{"formula": "AlN(0001) with 75% of the surface Al atoms bearing NH2 and 25% bearing NH3", "case": "pyridine adsorbed, 1.00 nm² supercell", "xc": "transition-state theory on ωB97M-V//r2SCAN+rVV10", "remark": "not checked against measurements; the polar slab has an unscreened field", "Arrhenius parameter E_a of molecular desorption at 250 °C [eV]": 0.49, "base-10 logarithm of the rate constant for desorption of the intact molecule in s⁻¹ at 150 °C": 9.9, "base-10 logarithm of the rate constant for desorption of the intact molecule in s⁻¹ at 250 °C": 11.1, "base-10 logarithm of the rate constant for desorption of the intact molecule in s⁻¹ at 350 °C": 11.8, "base-10 logarithm of the rate constant for desorption of the intact molecule in s⁻¹ at 450 °C": 12.3}
{"formula": "TiO2 in the amorphous state", "case": "reaction Ti-O + H2 → Ti-H + H-O of one molecule with one Ti-O bond, at one 1.82 Å bond picked for a low product, with the attacked Ti bonded to 5 O, and the leaving O to 2 Ti at an angle of 146° to the bond, at the transition state", "xc": "r2SCAN+rVV10", "remark": "a learned potential made the glass; other bonds change too; reducing the cations instead may be far more favourable; the attacked bond doesn't fully break", "QTAIM charge of the attacked Ti center [e]": 2.25, "Bader charge on the leaving O atom [e]": -1.13, "QTAIM charge of the molecule's attacking H atom [e]": -0.40, "transferred-H Bader charge [e]": 0.40}
{"formula": "Si", "sg": "Fd-3m", "case": "ordered alloy formed by replacing 1 out of every 32 Si atoms with Sn, charge-neutral Si31Sn cell with I-43m symmetry, under [111] uniaxial tensile stress, remaining stresses zero", "xc": "DFT-r2SCAN", "deformation energy ΔE at 1% strain in tension [meV per atom]": 1.2, "deformation energy ΔE at 2.5% strain in tension [meV per atom]": 7.3, "deformation energy ΔE at 5% strain in tension [meV per atom]": 28.5, "deformation energy ΔE at 7.5% strain in tension [meV per atom]": 62.0, "deformation energy ΔE at 10% strain in tension [meV per atom]": 106.2, "deformation energy ΔE at 12.5% strain in tension [meV per atom]": 159.2}
{"formula": "WO3", "sg": "P21/c", "case": "chlorine interstitial (Cl_i)", "xc": "r2SCAN with HSE06 band edges", "remark": "a lower state may be missing; such peaks were too low in GaN", "emission peak energy for radiative hole capture in charge state -1 [eV]": 1.10}
{"formula": "LaPdAs", "sg": "P63/mmc", "case": "relaxed using the r2SCAN functional", "xc": "LAK", "remark": "its Fermi surface is small, so slight doping could change this greatly", "ballistic-limit conductance per cross-sectional area, current crossing the (0001) plane [×10¹⁵ S/m²]": 0.0201, "ballistic-limit conductance per cross-sectional area, current crossing the (10-10) plane [×10¹⁵ S/m²]": 0.0498, "ballistic-limit conductance per cross-sectional area, current crossing the (11-20) plane [×10¹⁵ S/m²]": 0.0496, "ballistic-limit conductance per cross-sectional area, current crossing the (10-11) plane [×10¹⁵ S/m²]": 0.0462}
{"formula": "ionization equilibrium [In(OH)2(H2O)4]⁺ ⇌ H⁺ + [In(OH)3(H2O)3] in aqueous media", "xc": "ωB97M-V/SMD//B3LYP-D4 with 12 explicit outer waters plus a DLPNO-CCSD(T) correction found without them", "remark": "the same calculation in ωB97M-V/SMD missed its lab check; the method's mean absolute error on like measurements is 1.9 log units", "dissociation constant (pKa, 25 °C)": 8.1}
{"formula": "Mn at the Mo(110)/Si-terminated 3C-SiC(111) coincidence interface", "case": "interfacial solute density of one atom per 0.84 nm², 6:5 surface cells in coincidence at 19.5°, SiC side strained by 2.3% and 0.2%", "xc": "RPBE", "remark": "the same calculation in r2SCAN missed its lab check; an idealized interface, with no sites tried inside the SiC", "ΔW_sep per solute atom (Rice-Wang), solute on the Mo fracture surface, negative for embrittlement [eV]": -0.26}
{"formula": "2H-MoS2", "sg": "P63/mmc", "case": "interstitial H, 2H polytype, at the measured lattice, charge -1, Cs symmetry, local vibrational mode: the 2nd highest of 3, a bend or wag of H across its bond to S", "xc": "DFT-PBEsol", "mode frequency (harmonic) [cm^-1]": 698}
{"formula": "Ga2O3 in the amorphous state", "case": "Ga atom (bonded to 4 O; 3.96 Å from the defect) at an O vacancy holding one H (charge -1; as H on metal; the missing O was bonded to 3 Ga; nearest metals Ga at 1.6 Å, Ga at 1.9 Å, Ga at 2.4 Å, Ga at 3.2 Å and Ga at 3.5 Å)", "xc": "DFT-r2SCAN", "remark": "not checked against measurements; a learned potential made the glass; metals trap two of the electrons, and in HSE06 such forms are almost never as stable as charge +1; without the cell's charged background, about 0.2 eV higher per unit of positive charge; with the core hole its sign may differ", "ΔE_B(Ga 1s, initial state) with respect to the pristine-film Ga average [eV]": -0.15, "initial-state Ga 1s core-level binding energy shift relative to the same atom in the defect-free structure [eV]": -0.01}
{"formula": "O interstitial in amorphous In-Ga-Zn-O (In:Ga:Zn = 10:1:1)", "case": "site hosting a peroxide anion at net defect charge 0, cation–O distances 2.00 Å (Zn) and 2.14 Å (In) for one atom, 2.17 and 2.41 Å (both In) for the other", "xc": "DD-PBE0", "remark": "a learned potential made the glass; not checked against measurements, and a related check on crystals missed; one site in one model", "(0/2-) level's depth below the conduction band minimum [eV]": 0.89, "(0/2-) level relative to the valence band maximum [eV]": 1.81}
{"formula": "gas-phase dissociative ionization e⁻ + SiMeI2 → SiI2 + CH3⁺ + 2 e⁻", "xc": "B2GP-PLYP-D3(BJ)//ωB97X-D3(BJ)", "remark": "not checked against measurements", "thermodynamic energy threshold E_thr at 0 K [eV]": 11.89}
{"formula": "elementary step Si2H6* → SiH3SiH2* + H* on Si-terminated MoSi2(10-11) (hexagonal phase)", "xc": "RPBE//rev-vdW-DF2", "remark": "the saddle is mainly another motion than the bond's breaking; the reactant is unbound in this method, so this means little", "activation barrier relative to the adsorbed reactant [eV]": 0.40}
{"formula": "HNMe2 adsorbed on fluorinated monoclinic HfO2(001), with 7.6 bridging F per nm²", "case": "adsorbed without dissociation, 0.95/nm²", "xc": "rev-vdW-DF2//r2SCAN+rVV10", "remark": "not checked against measurements; one of several forms of this termination; the surface is metastable, as it has a lower form", "energy of adsorption, negative when adsorption is favorable [eV]": -1.59}
{"formula": "atomic N adsorbed on bare TiN(111), ending in Ti", "case": "coverage 1.08 per nm²", "xc": "RPBE", "remark": "the slab's magnetism is unchecked", "shortest bond from adsorbate N to surface Ti [angstrom]": 1.95}
{"formula": "substrate-free ZrO2 film with a thickness of 8 cation layers, cut parallel to the (101) plane of the polar Pca21 crystal", "case": "polar axis [001], adsorbates: F⁻ (positive face) and H⁺ (negative face), 1 each per 37 Å²", "xc": "r2SCAN+rVV10", "remark": "not checked against measurements", "CN_eff (cation layer 7 from the polarization's positive face)": 6.4, "CN_eff (cation layer 8 from the polarization's positive face)": 5.0}
{"formula": "NH2 adsorbed on the Ru(0001) surface", "xc": "RPBE//rev-vdW-DF2", "remark": "the same calculation in rev-vdW-DF2 missed its lab check", "formation energy referenced to gas-phase NH3 and H2 [eV]": -0.18}
{"formula": "Si on S's site in free-standing monolayer 1T-SnS2", "xc": "DFT-HSE06", "remark": "a further charge may be stable", "thermodynamically stable charge state with the Fermi level at mid-gap [e]": 1, "most positive stable charge state [e]": 2, "most negative stable charge state [e]": -1}
{"formula": "rutile TiO2 with 1 Ti replaced by Mg and 2 O by F in a supercell of 16 formula units", "case": "most stable of the configurations tested, unstressed, monoclinic Cm", "xc": "DFT-PBEsol", "remark": "not checked against measurements", "lowest non-acoustic phonon frequency at the gamma point (48-atom cell, LO-TO splitting omitted) [cm^-1]": 37, "highest optic-mode wavenumber at the Brillouin-zone centre (cell of 48 atoms, LO–TO splitting omitted) [cm^-1]": 809}
{"formula": "electron-induced breakup of a free Mn(OH) molecule into atomic manganese, the OH⁺ cation and 2 outgoing electrons", "xc": "B2GP-PLYP-D3(BJ)//ωB97X-D3(BJ)", "remark": "not checked against measurements", "thermodynamic energy threshold E_thr at 0 K [eV]": 16.14}
{"formula": "Si2H6* + I* → SiH3SiH2* + HI* on Si-terminated NbSi2(10-12)", "xc": "harmonic transition-state theory on optB88-vdW//rev-vdW-DF2", "remark": "the same calculation in rev-vdW-DF2 missed its lab check on barriers; only an estimate, as no saddle converged", "base-10 logarithm of the per-site forward rate constant in s⁻¹ at 200 °C and unit coverages": 0.6, "base-10 logarithm of the per-site forward rate constant in s⁻¹ at 300 °C and unit coverages": 2.8, "base-10 logarithm of the per-site forward rate constant in s⁻¹ at 400 °C and unit coverages": 4.4, "300 °C reverse rate constant per site at unit coverages, log10(k/s⁻¹)": 11.3}
{"formula": "SiH4 on the bare cobalt (0001) surface", "case": "coverage 1.19 per nm², reacted: split into SiH3 (on Co) and H (on Co), 1 Si-H bond opened", "xc": "RPBE", "shortest bond from adsorbate Si to surface Co [angstrom]": 2.26}
{"formula": "gas-phase reaction GeMe3(NiPr2) → GeMe3(NHiPr) + propene", "xc": "r2SCAN-D4//PBE0-D3(BJ)", "remark": "not checked against measurements", "ΔH‡_298K for a single step [kJ/mol]": 252.4}
{"formula": "gaseous FeCl(CO)3", "case": "name: tricarbonylchloroiron", "xc": "r2SCAN-D4//ωB97X-D3(BJ)", "remark": "not checked against measurements", "anion VDE [eV]": 3.32}
{"formula": "amorphous In-Ga-Zn-O (In:Ga:Zn = 5:1:3)", "case": "O atom (bonded to 1 In, 1 Ga and 1 Zn; 2.99 Å from the defect) at interstitial H (charge -1; as a hydroxyl; nearest metals Zn at 2.5 Å, Zn at 2.6 Å, Zn at 2.6 Å, In at 2.9 Å and In at 2.9 Å)", "xc": "DFT-r2SCAN", "remark": "not checked against measurements; a learned potential made the glass; metals trap two of the electrons, and in HSE06 such forms are almost never as stable as charge +1; includes a lasting rearrangement of the glass; without the cell's charged background, about 0.2 eV higher per unit of positive charge; with the core hole its sign may differ", "ΔE_B(O 1s, initial state) with respect to the pristine-film O average [eV]": -0.54, "initial-state O 1s core-level binding energy shift relative to the same atom in the defect-free structure [eV]": 0.10}
{"formula": "wurtzite GaN with Zn on 16.7% of the cation sites and Zr on 16.7% of the cation sites", "case": "stress-free, one quasi-random Ga32Zn8Zr8N48 cell", "xc": "DFT-HSE06", "remark": "not checked against measurements", "open-circuit longitudinal sound velocity along the c axis [km s⁻¹]": 6.95}
{"formula": "Zr(NMe2)4 adsorbed on a free sheet of graphene", "case": "adsorbed without dissociation, 0.77/nm²", "xc": "r2SCAN+rVV10", "remark": "not checked against measurements", "energy of adsorption, negative when adsorption is favorable [eV]": -0.69}
{"formula": "GeH4 + HCl → GeH3Cl + H2 (gas-phase protonolysis)", "xc": "transition-state theory with Eckart tunneling on ωB97M-V//ωB97X-D3(BJ)", "remark": "this method missed its lab check on rates", "log10 of the fraction of collisions leading to reaction at 100 °C (high-pressure limit)": -26.2, "log10 of the fraction of collisions leading to reaction at 200 °C (high-pressure limit)": -21.2, "log10 of the fraction of collisions leading to reaction at 300 °C (high-pressure limit)": -17.9, "log10 of the fraction of collisions leading to reaction at 400 °C (high-pressure limit)": -15.5}
{"formula": "(101)-oriented α-cristobalite SiO2 with a single-silanol surface concentration of 4.9 × 10¹⁴ cm⁻²", "case": "C atom (in a molecule with no bond to the surface; bonded to 3 H and C) of intact adsorbed EtOH, surface coverage 0.61 nm⁻²", "xc": "PBEsol ΔSCF on r2SCAN+rVV10 geometries", "remark": "not checked against measurements", "core-level C 1s binding-energy shift (relative to C bonded to 3 H and C in gaseous EtOH) [eV]": 0.14}
{"formula": "amorphous In3GaZn2O8 capped with amorphous HfO2", "case": "Zn atom (bonded to 4 O at 2.04 to 2.13 Å; 1.9 Å from the defect's centre; 1.6 Å into the amorphous In3GaZn2O8 from the interface) at an O vacancy (charge 0; 1.6 Å into the amorphous In3GaZn2O8 from the interface) in a stack", "xc": "r2SCAN ΔSCF on HSE06 geometries", "remark": "atoms' shifts narrowly missed their lab check; one small model of the interface", "Zn 2p binding energy shift relative to the average inside the defect-free amorphous In3GaZn2O8 [eV]": -0.04}
{"formula": "first transition state in the aqueous cleavage of the Si-O bond of Si(OH)3-OTi(OH)3 (a cluster model of a silicate of Ti) by water", "case": "3 further explicit waters, in pure water, associative path; at this point: Si-O forms and H transfer", "xc": "ωB97M-V/SMD//B3LYP-D4", "Wiberg bond index of the Si–O bond to the leaving group": 0.64, "charge of the central Si in Knizia's intrinsic atomic orbital scheme [e]": 1.87, "intrinsic atomic orbital (IAO) charge of the departing oxygen [e]": -0.82, "Si-O Wiberg bond order (forming bond)": 0.43}
{"formula": "GaP", "sg": "F-43m", "case": "coherent twin boundary on (111), a rotation twin, with 2×10²⁰ free electrons per cm³", "xc": "PBEsol on r2SCAN geometries", "remark": "not checked against measurements", "fault energy per unit area [mJ/m²]": 15.1}
{"formula": "gas-phase dissociation MoF5(NHMe)⁺ → MoF5 + NHMe⁺ (rearranged)", "xc": "ωB97M-V//ωB97X-D3(BJ)", "remark": "not checked against measurements; the ion is at best metastable", "0 K dissociation energy [eV]": -1.78}